First-principles data

α-cristobalite SiO2(101) with 4.9 single silanols per nm², band of the O-H stretch of OH bonded to Si (the higher in wavenumber of 2 such; one mode per cell) at the reacting site after the step O-HfCl3* + Me2NNH2 → O-HfCl2(NHNMe2)* + HCl (earlier: HfCl4 binds at O-H and loses Cl as HCl), 1.6 nm² cell by r2SCAN+rVV10 (remark: the product may have lower forms) -> bond length averaged over the stretching bonds 0.960 angstrom, axial component of the bond's Cartesian interatomic force constant 50.7 eV/Å²